{"compound": "substitutional Sb on the Si site at the Ti₅Si₃(0001)/Si(111) interface", "system": "incorporated dose: 1.95x10^14 at/cm2", "method": "r2SCAN meta-GGA", "remark": "the contact is strongly strained; a lone dopant may differ; an idealized interface; this method failed its lab check", "energy at the Si site in bulk Ti₅Si₃ relative to the main interface site [eV]": 0.42}
{"compound": "Ge in place of Ga at the interface of Pd(001) on GaAs(001)", "system": "1.56×10¹⁴ per cm²", "method": "r2SCAN meta-GGA", "remark": "an idealized interface; this method failed its lab check on Si and Ge", "energy at the Ga site in bulk GaAs relative to the main interface site [eV]": 1.29, "dopant energy when replacing gallium in the seventh atomic layer on the GaAs side, referenced to the principal interface site [eV]": 1.09, "solute energy measured from the principal interface site (substitutional for Ga, third GaAs atomic plane) [eV]": 0.54, "site energy w.r.t. the main interface site (substituting for Ga, 1st GaAs atomic layer) [eV]": 0.00}
{"compound": "Si₀.₅Ge₀.₅ on (110) Si with B substitution for either Ge or Si at the interface", "system": "incorporated dose: 1.19x10^14 at/cm2", "method": "r2SCAN meta-GGA", "remark": "the alloy is an ordered stand-in", "energy on the substitutional site in the interior of Si relative to the main interface site [eV]": 0.22, "energy change on moving the impurity from the main interface site to a lattice site in the fifth silicon atomic layer [eV]": 0.20, "substitutional impurity energy in the third atomic plane of silicon, referenced to the principal interface site [eV]": 0.16, "energy change on moving the impurity from the main interface site to a substitutional site in the first silicon atomic layer [eV]": 0.04, "site energy w.r.t. the main interface site (substituting for Si, 1st Si₀.₅Ge₀.₅ atomic layer) [eV]": 0.02, "dopant energy on the Si lattice site in the second Si₀.₅Ge₀.₅ atomic layer from the interface, relative to the primary interface site [eV]": 0.00}
{"compound": "germanium impurity on the gallium site at the ErAs(001)-on-GaAs(001) interface, arsenic-terminated", "system": "incorporated dose: 1.56x10^14 at/cm2", "method": "r2SCAN meta-GGA", "remark": "a lone dopant may differ; an idealized interface; this method failed its lab check on Si and Ge", "energy at the Ga site in bulk GaAs relative to the main interface site [eV]": 1.00, "substitutional impurity energy on the gallium site in the sixth atomic plane of GaAs, referenced to the principal interface site [eV]": 0.64, "site energy w.r.t. the main interface site (substituting for Ga, 4th GaAs atomic layer) [eV]": 0.24, "dopant energy on the Ga lattice site in the second GaAs atomic layer from the interface, relative to the primary interface site [eV]": 0.00}
{"compound": "Bi_Si substitutional defect at the C54 TiSi₂(111)/Si(001) interface", "system": "incorporated dose: 1.12x10^14 at/cm2", "method": "r2SCAN meta-GGA", "remark": "an idealized interface; this method failed its lab check", "energy on the substitutional site in the interior of Si relative to the main interface site [eV]": 1.05, "energy at the substitutional site in the seventh Si atomic layer relative to the main interface site [eV]": 0.96, "substitutional impurity energy in the third atomic plane of silicon, referenced to the principal interface site [eV]": 0.21, "E(Si site, 2nd atomic layer of Si) − E(main interface site) [eV]": 0.12, "energy change on moving the impurity from the main interface site to a substitutional site in the first silicon atomic layer [eV]": 0.00, "−E_seg for a dopant on the Si site in bulk C54-TiSi₂, with E_seg = E(main interface site) − E(bulk) [eV]": 1.79}
{"compound": "substitutional Al at the SiO₂/Si(001) interface, Si site, rough interface model", "system": "incorporated dose: 1.69x10^14 at/cm2", "method": "HSE06 hybrid DFT", "remark": "a nearly equal site gives another shift; energies inside the insulator are largely the cost of charging the slab; an idealized interface; this method failed its lab check", "energy on the substitutional site in the interior of Si relative to the main interface site [eV]": 0.93, "energy change on moving the impurity from the main interface site to a substitutional site in the first silicon atomic layer [eV]": 0.00}
{"compound": "Pb in place of Ge or Si at the interface of Si0.75Ge0.25 on Si(001)", "system": "1.69×10¹⁴ per cm²", "method": "r2SCAN meta-GGA", "remark": "the alloy is an ordered stand-in", "energy on the substitutional site in the interior of Si relative to the main interface site [eV]": 0.03, "energy change on moving the solute from the main interface site to a substitutional site in the 6th Si atomic layer [eV]": 0.03, "substitutional impurity energy in the third atomic plane of silicon, referenced to the principal interface site [eV]": 0.00, "E(Si site, 2nd atomic layer of Si) − E(main interface site) [eV]": 0.00, "energy change on moving the impurity from the main interface site to a substitutional site in the first silicon atomic layer [eV]": 0.04, "site energy w.r.t. the main interface site (substituting for Si, 1st Si₀.₇₅Ge₀.₂₅ atomic layer) [eV]": 0.01}
{"compound": "C substituting for Ge or Si at the Ti₅Si₃(0001)/Si₀.₅Ge₀.₅(111) interface", "system": "incorporated dose: 1.88x10^14 at/cm2", "method": "r2SCAN meta-GGA", "remark": "another sort of site lies lower; the contact is strongly strained; a lone dopant may differ; an idealized interface; this method failed its lab check", "E(interstitial in Ti₅Si₃ bulk) − E(main interface site) [eV]": -1.23, "energy at the Si site in bulk Ti₅Si₃ relative to the main interface site [eV]": 3.37}
{"compound": "O interstitial at the interface between Ge and the Si(111) substrate", "system": "incorporated dose: 1.95x10^14 at/cm2", "method": "r2SCAN meta-GGA", "E_rel of an interstitial in bulk Si vs. the main interface site [eV]": 0.01, "interstitial site energy at the interface, referenced to the main interface site [eV]": 0.00, "E_rel of an interstitial in bulk Ge vs. the main interface site [eV]": 1.39}
{"compound": "S in place of Si at the interface of NiSi(101) on Si(111)", "system": "1.95×10¹⁴ per cm²", "method": "r2SCAN meta-GGA", "remark": "an idealized interface; this method failed its lab check", "energy at the Si site in bulk NiSi relative to the main interface site [eV]": 2.50}
{"compound": "Sn in place of Si at the interface of C49-TiSi2(021) on Si(110)", "system": "1.19×10¹⁴ per cm²", "method": "r2SCAN meta-GGA", "remark": "the contact is strongly strained; an idealized interface; this method failed its lab check", "energy on the substitutional site in the interior of Si relative to the main interface site [eV]": 0.64, "energy change on moving the impurity from the main interface site to a lattice site in the fifth silicon atomic layer [eV]": 0.61, "substitutional impurity energy in the third atomic plane of silicon, referenced to the principal interface site [eV]": 0.48, "E(Si site, 2nd atomic layer of Si) − E(main interface site) [eV]": 0.21, "energy change on moving the impurity from the main interface site to a substitutional site in the first silicon atomic layer [eV]": 0.00, "relative substitution energy, Si site, C49-TiSi₂ bulk, vs. main interface site [eV]": 1.08}
{"compound": "H as an interstitial at the interface of Pt(110) on β-Ga2O3(100)", "system": "1.89×10¹⁴ per cm²", "method": "r2SCAN meta-GGA", "remark": "the contact is strongly strained; a lone dopant may differ; an idealized interface; this method failed its lab check on Si and Ge", "E(interstitial, bulk β-Ga₂O₃) − E(main interface site) [eV]": 1.40, "interstitial site energy at the interface, referenced to the main interface site [eV]": 0.00, "E_rel of an interstitial in bulk Pt vs. the main interface site [eV]": 0.96, "energy on the substitutional site in the interior of Pt relative to the main interface site [eV]": 0.90}
{"compound": "substitutional Bi on the Ge site at the NiGe(010)/Ge(001) interface", "system": "incorporated dose: 1.55x10^14 at/cm2", "method": "r2SCAN meta-GGA", "remark": "an idealized interface; this method failed its lab check", "energy on the substitutional site in the interior of Ge relative to the main interface site [eV]": 1.03, "energy at the substitutional site in the seventh Ge atomic layer relative to the main interface site [eV]": 0.85, "substitutional impurity energy in the third atomic plane of germanium, referenced to the principal interface site [eV]": 0.41, "E(Ge site, 2nd atomic layer of Ge) − E(main interface site) [eV]": 0.18, "energy change on moving the impurity from the main interface site to a substitutional site in the first germanium atomic layer [eV]": 0.00, "energy at the Ge site in bulk NiGe relative to the main interface site [eV]": 0.94}
{"compound": "C_Si at the NiSi(001)/Si(001) interface", "system": "incorporated dose: 1.12x10^14 at/cm2", "method": "HSE06 hybrid DFT", "remark": "another sort of site lies lower; the contact is strongly strained; an idealized interface; the same calculation in r2SCAN failed its lab check", "energy on the substitutional site in the interior of Si relative to the main interface site [eV]": 1.02, "substitutional impurity energy in the third atomic plane of silicon, referenced to the principal interface site [eV]": 0.51, "E(Si site, 2nd atomic layer of Si) − E(main interface site) [eV]": 0.00, "energy at the Si site in bulk NiSi relative to the main interface site [eV]": 3.53}
{"compound": "Mg substituting for Ge or Si at the Ge/Si(110) heterointerface", "system": "incorporated dose: 1.59x10^14 at/cm2", "method": "HSE06 hybrid DFT", "energy on the substitutional site in the interior of Si relative to the main interface site [eV]": 1.02, "E(Ge site, 2nd atomic layer of Ge) − E(main interface site) [eV]": 0.00, "energy on the substitutional site in the interior of Ge relative to the main interface site [eV]": -0.07}
{"compound": "Se incorporated on the N sublattice at the In₀.₂₅Ga₀.₇₅N-on-GaN(0001) interface", "system": "incorporated dose: 2.85x10^14 at/cm2", "method": "r2SCAN meta-GGA", "energy at the N site in bulk GaN relative to the main interface site [eV]": 0.50, "substitutional impurity energy on the nitrogen site in the sixth atomic plane of GaN, referenced to the principal interface site [eV]": 0.46, "site energy w.r.t. the main interface site (substituting for N, 4th GaN atomic layer) [eV]": 0.42, "dopant energy on the N lattice site in the second GaN atomic layer from the interface, relative to the primary interface site [eV]": 0.30, "site energy w.r.t. the main interface site (substituting for N, 1st In₀.₂₅Ga₀.₇₅N atomic layer) [eV]": 0.00, "energy at the N site in bulk In₀.₂₅Ga₀.₇₅N relative to the main interface site [eV]": 0.15}